MACE-MPA-0 (machine-learned potential) run on PtCoNiSi6 (I4mm, tetragonal) finished: isotropic shear modulus μ (Hill approximation) = 36.85 GPa, VRH Young's modulus = 102.7 GPa, C11 = 216.0 GPa, C12 = 110.5 GPa, C13 = 144.9 GPa, C33 = 212.5 GPa
Stillinger-Weber (force field) run on Cd2TeS (P-4m2) finished: V/N = 29.1 Å3/atom
revPBE run on TiTaC2 (R-3m, rhombohedral) finished: V/N = 10.8 Å3/atom
DFT-PBEsol run on Sc6YN7 (R-3m) finished: near-Fermi-level density of states (DOS, window half-width ≈ 0.4 eV) = 0.043 states/eV per atom
DFT-PBEsol run on VCrSe2 (C2/m, monoclinic), +1% (001) biaxial strain finished: near-Fermi-level density of states (DOS, window half-width ≈ 0.4 eV) = 0.651 states/eV per atom, largest atomic spin magnetic moment = 3.668 μ_B
DFT-PBEsol run on Cd7ZnS4Te4 (R3m) finished: formation energy per atom = -0.44 eV/atom
DFT-PBEsol run on ordered W0.5Mo0.5Si2 (C2/m, monoclinic), +2% uniaxial deformation along [100], cell otherwise fixed (remark: doubtful: the average over energy may be far from the value at the Fermi level itself, and can even change the other way) finished: near-Fermi-level density of states (DOS, window half-width ≈ 0.2 eV) = 0.102 states/eV per atom
DFT (r2SCAN) run on ordered Mg0.2Zn0.8S (R3m, rhombohedral), +3% (0001) biaxial strain finished: ε(0) = 8.7
MACE-MPA-0 (machine-learned potential) run on InGa2AlO6 (Cm), +0.8% biaxial strain in the (001) plane finished: V/N = 11.7 Å3/atom
DFT-PBE run on ordered Ge0.9Si0.1 (R3m, rhombohedral), under biaxial strain of +3% in the (10-10) plane, other dimensions fixed finished: theoretical Eg = 0.00 eV
hybrid DFT (HSE06) run on BiSbS3, 2D form (remark: doubtful) finished: ionization potential = 6.64 eV
SCAN run on LaRu2Ge2 (I4/mmm, tetragonal), +2% (110) biaxial strain finished: near-Fermi-level density of states (DOS, window half-width ≈ 0.2 eV) = 0.448 states/eV per atom